{"formula": "bare Cu(111) surface relative to amorphous SiO₂ with 4.1 OH nm⁻²", "case": "initial uptake of (cyclopentadienyl)tris(dimethylamido)hafnium after the inhibitor hexafluoroacetylacetone (enol) (100 Pa; a full layer wherever it stays), precursor partial pressure 10 Pa", "xc": "transition-state theory on rev-vdW-DF2//r²SCAN+rVV10 (no better than guessing on published processes)", "remark": "this method missed its lab check on sticking probabilities; first steps on ideal surfaces, not a film's selectivity; one patch of a glass that a learned potential made; the slab has a lower form; this approach missed its lab check on selectivity; uptake on Cu(111) is rough", "log10 of the uptake rate ratio of Cu(111) to SiO₂ at 150 °C": -1.6, "log10 of the uptake rate ratio of Cu(111) to SiO₂ at 250 °C": -2.5, "log10 of the uptake rate ratio of Cu(111) to SiO₂ at 350 °C": -3.1}